Within r2SCAN+rVV10, the reaction Ge-Se + NH3 → Ge-NH2 + H-Se of one molecule with one Ge-Se bond in GeSe glass (at one 2.4 Å bond picked as typical, with the attacked Ge bonded to 2 Se and 2 Ge, and the leaving Se to 2 Ge at an angle of 94° to the bond, at the transition state) (remark: a learned potential made the glass; other bonds change too; a higher saddle may lie on the way) is found to have a Bader charge on the attacked Ge atom of 0.81 e, a Bader charge q(Se) of the leaving atom of -0.34 e, a QTAIM charge of the molecule's N atom of -1.34 e and an atoms-in-molecules (AIM) net charge of the transferred hydrogen of 0.04 e.

Within r2SCAN+rVV10, the reaction Ge-Se + H2 → Ge-H + H-Se of one molecule with one Ge-Se bond in GeSe2 glass (final state, r(Ge–Se) = 2.4 Å before reaction, one bond chosen for a low product energy, attacked GeSe_4, leaving SeGe_2, angle to the bond 79°) (remark: a learned potential made the glass) is found to have a Bader charge on the attacked Ge atom of 1.07 e, a Bader charge q(Se) of the leaving atom of -0.18 e, a q_Bader(attacking H of the molecule) of -0.25 e and an atoms-in-molecules (AIM) net charge of the transferred hydrogen of -0.03 e.

Within r2SCAN+rVV10, the reaction Ge-S + HCl → Ge-Cl + H-S of one molecule with one Ge-S bond in GeS2 glass (pre-reaction complex at a representative 2.27 Å Ge–S bond, attacked Ge coordinated by 4 S, leaving S by 2 Ge at 82° to that bond) (remark: a learned potential made the glass) is found to have a Bader charge on the attacked Ge atom of 1.38 e, a Bader charge q(S) of the leaving atom of -0.72 e, a QTAIM charge of the molecule's Cl atom of -0.41 e and an atoms-in-molecules (AIM) net charge of the transferred hydrogen of 0.33 e.